Computed values

Within GGA-PBE, Sr2RuSnO6 (I4/m) (-1% equibiaxial strain in (100)) (remark: not the ground state) is found to have a unit cell dimension c of 8.113 Å, a density of 6.244 g/cm3, a mean nearest-neighbor separation of 2.123 Å, a minimum first-shell distance around Ru of 1.968 Å, a maximum distance from Ru to its first-shell neighbors of 2.038 Å and a strain component in the direction normal to (100) of 0.937 %. Within GGA-PBEsol, YSc2InN4 (I4/mmm) (uniaxially strained by +0.75% along [100]) is found to have a unit cell dimension c of 9.193 Å, a density of 5.829 g/cm3, a mean nearest-neighbor separation of 2.298 Å, a minimum first-shell distance around Sc of 2.297 Å, a maximum distance from Sc to its first-shell neighbors of 2.338 Å and a ⟨ε⊥⟩ of -0.176 %. Within GGA-PBE, ordered SrHf0.5Ti0.5O3 (I4/m) (uniaxially strained by -1% along [110]) is found to have a unit cell dimension c of 8.143 Å, a density of 6.367 g/cm3, a mean nearest-neighbor separation of 2.116 Å, a minimum first-shell distance around Hf of 2.065 Å, a maximum distance from Hf to its first-shell neighbors of 2.081 Å and a ⟨ε⊥⟩ of 0.209 %. TiTaO4 (I-4m2) (uniaxially strained by -2% along [100]) was studied in GGA-PBE, where its unit cell dimension c equals 9.998 Å, its density equals 6.373 g/cm3, its mean nearest-neighbor separation equals 1.984 Å, its minimum first-shell distance around O equals 1.972 Å, its maximum distance from O to its first-shell neighbors equals 2.136 Å and its ⟨ε⊥⟩ equals 0.990 %.